Simulation summary

At the PBEsol on HSE06 geometries level, B on Al's site next to B on Al's site in wurtzite AlN (P63mc) (charge -1, spin 1/2, about C1 symmetry) (remark: this charge is never the stable one) shows a net spin on all the Al atoms of 0.31 electrons, a net spin on all the B atoms of 0.42 electrons and a net spin on all the N atoms of 0.28 electrons.

At the DD-PBE0 on HSE06 geometries level, Ni_i in sapphire (Al2O3) (charge -1, spin 1/2, about C1 symmetry) (remark: this charge is never the stable one) shows a net spin on all the Al atoms of 0.29 electrons, a net spin on all the Ni atoms of 0.22 electrons and a net spin on all the O atoms of 0.49 electrons.